First-principles data

| Formula | Space group | Case | Theory | Remark | Result |
|---|---|---|---|---|---|
| LaZrNi2Ge2 | P-3m1 | (11-20) surface, 8.3 Å film | PET-OMat-S (machine-learned potential) | - | E_surf 1.39 J m⁻² |
| MnPdP | P31m | neutral P vacancy (3-fold site), 27-atom cell, from the pure elements | r²SCAN | - | formation enthalpy 1.08 eV |
| CaMg8 | I4/mmm | Li substituting for Mg (next to 1 Ca and 11 Mg), 1 in 24 | r²SCAN | - | cell parameter a 9.655 Å; unit cell dimension c 4.695 Å; avg. dopant–NN distance (12 neighbors) 3.217 Å; relative change in mean atomic volume -0.425 % |
| Ag₂Ca₄Ga | R-3m, no. 166 | (10-11) facet, 8.8 Å film | LDA | doubtful: it includes the strain energy of another functional's geometry | E_surf 0.91 J m⁻² |
| Ba₂O₆RuTi | Cmmm, no. 65 | La_Ba defect, 1 in 6 | EV93 | - | electronic density of states near the Fermi level (within about 0.4 eV) 0.260 states/eV per atom; electron spin polarization in an energy window around EF -44.49 %; net spin magnetic moment per cell 4.983 μ_B; largest on-site spin moment 1.212 μ_B |
| Ag₅Al₇ | P2/m, no. 10 | - | HSE | - | electronic density of states near the Fermi level (within about 0.4 eV) 0.297 states/eV per atom |
| ZrSnTe4 | Imma | (110) surface, 11.2 Å film | GGA-PBEsol | - | E_surf 0.28 J m⁻² |
| La4InGa2 | R-3m | (10-11) surface, 13.4 Å film | mBEEF | - | work function 2.70 eV |
| GeInTe₃ | P2₁/m, no. 11 | (0 1 0) facet, 10.6 Å film | GGA-PBEsol | - | work function 5.04 eV |
| Sn2Zr3Se8 | C2/m | (110) surface, 20.0 Å film | r²SCAN | - | E_surf 0.37 J m⁻² |
| Ag₃CdCu₂Mg₂ | C222, no. 21 | - | r²SCAN | - | average volume per atom 16.4 Å3/atom |
| Sr2CaPt6PdB2 | P-1 | neutral Pt-on-B antisite, 36-atom cell, from the pure elements | HSE | doubtful: it includes the strain energy of another functional's geometry | formation enthalpy 4.16 eV |
| ordered In₀.₇₅Al₀.₂₅As₀.₇₅Sb₀.₂₅ | Pmm2, no. 25 | neutral Al_Sb defect, 32-atom cell | BEEF-vdW | doubtful: the moment doesn't fit the electron count, so bands are partly filled on this k-mesh | calculated occupied-unoccupied gap 0.000 eV |
| MgRh₄Sr | F-43m, no. 216 | - | LDA | - | incompressibility 160 GPa |
| Ba3In3Ga2 | P63/mmc | neutral Ba vacancy (18-fold site), 32-atom cell, from the pure elements | MS1 | doubtful: it includes the strain energy of another functional's geometry | formation enthalpy 1.74 eV |
| Ga₄ScZr | Imm2, no. 44 | (0 1 0) facet, 6.6 Å film | GGA-PBEsol | - | E_surf 1.67 J m⁻² |
| ordered Cd₀.₂Hg₀.₈S₀.₄Se₀.₆ | Imm2, no. 44 | (1 0 0) facet, 4.3 Å film | HSE | - | calculated band gap 2.03 eV |
| NaTaBr6 | C2/m | sheet, 1 layer | r2SCAN+D3(BJ) | - | ionisation energy 7.24 eV |
| ScFe4P2 | P42/mnm | Ru substituting for Fe, 1 in 16 | r²SCAN | - | electronic density of states near the Fermi level (within about 0.4 eV) 0.588 states/eV per atom; electron spin polarization in an energy window around EF -22.54 %; net spin magnetic moment per cell 35.94 μ_B; largest on-site spin moment 2.684 μ_B |
| Ga3BP4 | Amm2 | neutral P interstitial, 32-atom cell, from the pure elements | PBEsol+D3 | doubtful: it includes the strain energy of another functional's geometry | formation enthalpy 0.61 eV |
| Al₅Co₂CuRu₂ | P4/mmm, no. 123 | (1 1 0) facet, 8.4 Å film | GGA-PBEsol | - | average nearest-neighbour interatomic distance 2.461 Å; slab thickness between the outermost nuclei 6.601 Å; minimum distance between any two atoms 2.367 Å |
| FeGaPt₂ | I4/mmm, no. 139 | - | PBEsol+SOC | - | electronic density of states near the Fermi level (within about 0.2 eV) 0.848 states/eV per atom; largest on-site spin moment 2.882 μ_B; largest single-atom μ_orb (magnitude) 0.038 μ_B |
| BaInIrZn | R3m, no. 160 | neutral Baᵢ defect, 32-atom cell | r²SCAN | - | electronic density of states near the Fermi level (within about 0.4 eV) 0.564 states/eV per atom |
| silicon monophosphide (SiP) | R-3m, no. 166 | 2D sheet, 1 layer | HSE06+D3 | - | electron affinity χ 3.95 eV |